Computed values

Compound; Symmetry; Case; Theory; Theoretical minimum direct band gap [eV]
ordered Sc₀.₅Al₀.₅N; No. 115; +2% biaxial strain parallel to (001); LC-ωPBE; 9.389